h-BN-like ZnS with 8.33% Mg substitution on the cation sublattice, layers constrained to be planar, stress-free, one quasi-random Zn44Mg4S48 cell; r²SCAN (remark: not checked against measurements); energy relative to the wurtzite phase 323.2 meV per formula unit
h-BN-like ZnS with 16.7% Mg substitution on the cation sublattice, layers constrained to be planar, stress-free, one quasi-random Zn40Mg8S48 cell; r²SCAN (remark: not checked against measurements); energy relative to the wurtzite phase 302.2 meV per formula unit
rock salt-type AlN:Sr,Ti (12.5% Sr, 12.5% Ti, relative to all cations), stress-free, one quasi-random Al36Sr6Ti6N48 cell; GGA-PBEsol (remark: the same calculation in r2SCAN+rVV10 missed its lab check); energy relative to the wurtzite phase 278.0 meV per formula unit
rock salt-type GaN:Be,Ge (8.33% Be, 8.33% Ge, relative to all cations), stress-free, one quasi-random Ga40Be4Ge4N48 cell; HSE06 on r²SCAN+rVV10 geometries (remark: the same calculation in r2SCAN+rVV10 missed its lab check); energy relative to the wurtzite phase 926.3 meV per formula unit
zinc blende AlN with In on 4.17% of the cation sites and Y on 4.17% of the cation sites, stress-free, one quasi-random Al44In2Y2N48 cell; DFT-LDA (remark: not checked against measurements); energy relative to the wurtzite phase 47.0 meV per formula unit
layered h-Al0.75Sc0.25N (constrained flat) doped with 2.08 cat.% Hf and with C on 2.08% of the anion sites, stress-free, one quasi-random Al35Sc12HfCN47 cell; HSE06 on r²SCAN+rVV10 geometries (remark: not checked against measurements); energy relative to the wurtzite phase 101.6 meV per formula unit
Mg-Zr codoped zincblende Al0.75Sc0.25N with 4.17% and 4.17% of the cations replaced, respectively, stress-free, one quasi-random Al32Sc12Zr2Mg2N48 cell; DFT-LDA (remark: not checked against measurements); energy relative to the wurtzite phase 113.6 meV per formula unit
zinc blende GaN with Li on 12.5% of the cation sites and Si on 25% of the cation sites, stress-free, one quasi-random Ga30Si12Li6N48 cell; GGA-PBEsol (remark: not checked against measurements); energy relative to the wurtzite phase 40.5 meV per formula unit
rock salt AlN with Sb on 8.33% of the cation sites, stress-free, one quasi-random Al44Sb4N48 cell; r²SCAN+rVV10 (remark: this method missed its lab check); energy relative to the wurtzite phase 445.2 meV per formula unit
Mg-Si codoped zincblende Al0.67Sc0.33N with 2.08% and 2.08% of the cations replaced, respectively, stress-free, one quasi-random Al30Sc16SiMgN48 cell; r²SCAN (remark: not checked against measurements); energy relative to the wurtzite phase 102.0 meV per formula unit
Cd-doped zinc-blende ZnS (25% of cations replaced), stress-free, one quasi-random Zn36Cd12S48 cell; GGA-PBEsol (remark: not checked against measurements); energy relative to the wurtzite phase -2.6 meV per formula unit
rock salt-type GaN:Li,P (4.17% Li, 4.17% P, relative to all cations), stress-free, one quasi-random Ga44Li2P2N48 cell; r²SCAN (remark: the same calculation in r2SCAN+rVV10 missed its lab check); energy relative to the wurtzite phase 869.3 meV per formula unit
layered hexagonal (held flat) GaN with Sr on 12.5% of the cation sites and Sn on 12.5% of the cation sites, stress-free, one quasi-random Ga36Sr6Sn6N48 cell; DFT-LDA (remark: not checked against measurements); energy relative to the wurtzite phase 369.6 meV per formula unit
rock salt-type AlN:Mg,Ge (16.7% Mg, 16.7% Ge, relative to all cations), stress-free, one quasi-random Al32Mg8Ge8N48 cell; GGA-PBEsol (remark: the same calculation in r2SCAN+rVV10 missed its lab check); energy relative to the wurtzite phase 250.6 meV per formula unit
zinc blende Al0.75Sc0.25N with As on 4.17% of the anion sites, stress-free, one quasi-random Al36Sc12N46As2 cell; DFT-LDA (remark: not checked against measurements); energy relative to the wurtzite phase 104.9 meV per formula unit
layered hexagonal phase of ZnO with tin on 2.08% of the cation sites and a compensating cation-vacancy concentration of 2.08% of those sites, constrained to stay flat, stress-free, one quasi-random Zn46SnO48 cell; GGA-PBEsol (remark: not checked against measurements); energy relative to the wurtzite phase 91.2 meV per formula unit